Computed values

## C$_8$H$_4$N$_2$S$_2$ (space group P2$_1$/c), P = 6 GPa
r²SCAN+D3(BJ) results
remark: without LO-TO splitting
highest phonon wavenumber at q = 0 (without LO–TO splitting): 3263 cm^-1

## W3Se4 (space group R-3)
GFN1-xTB (tight binding) results
remark: without LO-TO splitting
highest phonon wavenumber at q = 0 (without LO–TO splitting): 271 cm^-1

## C$_2$H$_4$P$_4$ (space group Cc), P = 3 GPa
HSE06+D3 results
remark: without LO-TO splitting
highest phonon wavenumber at q = 0 (without LO–TO splitting): 3135 cm^-1

## SrIr$_4$P$_3$ (space group P4/mmm)
PET-OMat-S (machine-learned potential) results
remark: without LO-TO splitting
highest phonon wavenumber at q = 0 (without LO–TO splitting): 400 cm^-1

## Fe$_2$Pd$_5$Ni$_3$ (space group C2/m)
EAM (force field) results
remark: without LO-TO splitting
highest phonon wavenumber at q = 0 (without LO–TO splitting): 241 cm^-1

## Ca$_8$Rh (space group Fm$\bar{3}$m)
HISS results
remark: without LO-TO splitting
highest phonon wavenumber at q = 0 (without LO–TO splitting): 208 cm^-1

## WMo$_2$TiSe$_8$ (space group P3m1)
rVV10 results
remark: without LO-TO splitting
highest phonon wavenumber at q = 0 (without LO–TO splitting): 323 cm^-1

## FeCo$_7$ (space group P$\bar{6}$m2)
SevenNet-l3i5 (machine-learned potential) results
remark: without LO-TO splitting
highest phonon wavenumber at q = 0 (without LO–TO splitting): 277 cm^-1

## HfPdRuGa (space group F$\bar{4}$3m)
DFT (PBEsol) results
remark: without LO-TO splitting
highest phonon wavenumber at q = 0 (without LO–TO splitting): 170 cm^-1

## ZrRuFeSn (space group F-43m)
optPBE-vdW results
remark: without LO-TO splitting
highest phonon wavenumber at q = 0 (without LO–TO splitting): 214 cm^-1

## WSn4C5 (space group P3m1)
PET-MAD-S 1.6 (machine-learned potential) results
remark: without LO-TO splitting
highest phonon wavenumber at q = 0 (without LO–TO splitting): 714 cm^-1

## In$_5$AsSb$_4$ (space group R$\bar{3}$m)
PET-MAD-S 1.6 (machine-learned potential) results
remark: without LO-TO splitting
highest phonon wavenumber at q = 0 (without LO–TO splitting): 120 cm^-1

## CuAgAsO3 (space group Pc)
DFT (PBEsol) results
remark: without LO-TO splitting
highest phonon wavenumber at q = 0 (without LO–TO splitting): 675 cm^-1

## TlLiHgTe$_2$ (space group I$\bar{4}$m2)
r2SCAN meta-GGA results
remark: without LO-TO splitting
highest phonon wavenumber at q = 0 (without LO–TO splitting): 259 cm^-1

## Ca2LuWO6 (space group C2/m)
PET-OMAD-S (machine-learned potential) results
remark: without LO-TO splitting
highest phonon wavenumber at q = 0 (without LO–TO splitting): 752 cm^-1

## W$_3$SeS (space group Cmcm)
GFN1-xTB (tight binding) results
remark: without LO-TO splitting
highest phonon wavenumber at q = 0 (without LO–TO splitting): 362 cm^-1